Q: What does DFT-r2SCAN give for S incorporated on the O sublattice (SO) in alpha-alumina [R-3c] (total spin moment of 1 μB in the +3 charge state and 0 μB in the +2 charge state, with a metastable structure in the +3 charge state) (remark: one charge is never the lowest (negative U); one charge would lose its carrier to a band; such barriers missed their lab check, and real ones can be far lower)?
A: The classical capture barrier from the configuration-coordinate curves (hole capture at charge +2) is 0.43 eV.

Q: What does DFT-r2SCAN give for a Ga-on-N antisite (GaN) in hexagonal gallium nitride (total magnetic moment 2 μB for q = +2 and 3 μB for q = +1) (remark: the carrier changes its orbital on the way; from an extrapolated curve; such barriers missed their lab check, and real ones can be far lower)?
A: The classical capture barrier from the configuration-coordinate curves (hole capture at charge +1) is 0.00 eV.

Q: What does HISS give for a Hf vacancy defect (VHf) in HfO2 (hafnium oxide) [Pca2_1] (total magnetic moment 1 μB for q = -1 and 0 μB for q = -2) (remark: from an extrapolated curve; such barriers missed their lab check, and real ones can be far lower)?
A: The classical capture barrier from the configuration-coordinate curves (hole capture at charge -2) is 0.11 eV.

Task: estimate the HISS result for Ag incorporated on the Ga sublattice (AgGa) in InGaZnO4 (IGZO) [P2/m] (cation-ordered cell, M = 0 μB at charge 0, M = 1 μB at charge -1) (remark: such barriers missed their lab check, and real ones can be far lower).
Answer: classical capture barrier from the configuration-coordinate curves (electron capture at charge 0) 0.27 eV, Marcus capture barrier (electron capture at charge 0) 0.33 eV, classical capture barrier from the configuration-coordinate curves (hole capture at charge -1) 0.17 eV and Marcus capture barrier (hole capture at charge -1) 0.12 eV

Task: estimate the DD-r2SCAN result for a Zr vacancy defect (VZr) in monoclinic zirconia [P2_1/c] (total magnetic moment 0 μB for q = 0 and 1 μB for q = -1) (remark: a lower electronic state was found; one vibration describes it poorly; the host also self-traps holes; such barriers missed their lab check, and real ones can be far lower).
Answer: classical capture barrier from the configuration-coordinate curves (hole capture at charge -1) 0.03 eV

Task: estimate the DFT-HSE06 result for Br on O's site in alpha-quartz SiO2 [P3221] (net spin 1 μB at charge 0 and 0 μB at charge -1) (remark: such barriers missed their lab check, and real ones can be far lower).
Answer: classical capture barrier from the configuration-coordinate curves (electron capture at charge 0) 0.03 eV, Marcus capture barrier (electron capture at charge 0) 0.00 eV and Marcus capture barrier (hole capture at charge -1) 1.34 eV

Task: estimate the DD-r2SCAN result for Pd incorporated on the Si sublattice (PdSi) in beta-silicon nitride [P6_3/m] (total magnetic moment 3 μB for q = -1 and 2 μB for q = -2) (remark: the spin is unsure; from an extrapolated curve; such barriers missed their lab check, and real ones can be far lower).
Answer: classical capture barrier from the configuration-coordinate curves (hole capture at charge -2) 2.40 eV

Q: What does HISS give for Ni on Si's site in 3C-SiC [F-43m] (net spin 1 μB at charge +1 and 2 μB at charge 0) (remark: from an extrapolated curve; such barriers missed their lab check, and real ones can be far lower)?
A: The classical capture barrier from the configuration-coordinate curves (hole capture at charge 0) is 0.07 eV.

Task: estimate the DFT-HSE06 result for a vacancy–Sn defect pair (VSi–SnSi) in diamond cubic silicon (total magnetic moment 1 μB for q = +1 and 2 μB for q = 0) (remark: it has rearranged away from the named sites; the spin is unsure; from an extrapolated curve; such barriers missed their lab check, and real ones can be far lower).
Answer: classical capture barrier from the configuration-coordinate curves (hole capture at charge 0) 1.54 eV

Q: What does DFT-r2SCAN give for a N vacancy defect (VN) in wurtzite aluminum nitride [P6_3mc] (total magnetic moment 0 μB for q = -1 and 1 μB for q = -2) (remark: the spin is unsure; a lower electronic state was found; the carrier changes its orbital on the way; a real capture probably passes through an excited state; from an extrapolated curve; such barriers missed their lab check, and real ones can be far lower)?
A: The classical capture barrier from the configuration-coordinate curves (electron capture at charge -1) is 0.22 eV.

Task: estimate the DFT-HSE06 result for C incorporated on the O sublattice (CO) in monoclinic gallium oxide (3-fold Ga-coordinated O site, mean distance 1.91 Å, total magnetic moment 1 μB for q = +3 and 0 μB for q = +2, metastable configuration for q = +3) (remark: it has rearranged away from the named sites; one charge is never the lowest (negative U); from an extrapolated curve; such barriers missed their lab check, and real ones can be far lower).
Answer: classical capture barrier from the configuration-coordinate curves (electron capture at charge +3) 0.21 eV

Task: estimate the DFT-r2SCAN result for Zn at an interstitial site (Zn(i)) in zinc-blende Si0.5Ge0.5 (atomically ordered alloy, net magnetization 1 μB/cell (q = +1), 0 μB/cell (q = 0)) (remark: such barriers missed their lab check, and real ones can be far lower).
Answer: classical capture barrier from the configuration-coordinate curves (hole capture at charge 0) 0.56 eV and Marcus capture barrier (hole capture at charge 0) 0.80 eV

Q: What does DFT-HSE06 give for O incorporated on the P sublattice (OP) in zinc-blende gallium phosphide (total magnetic moment 0 μB for q = +1 and 1 μB for q = 0) (remark: this level is far from its measurements; such barriers missed their lab check, and real ones can be far lower)?
A: The classical capture barrier from the configuration-coordinate curves (hole capture at charge 0) is 0.70 eV and the Marcus capture barrier (hole capture at charge 0) is 0.71 eV.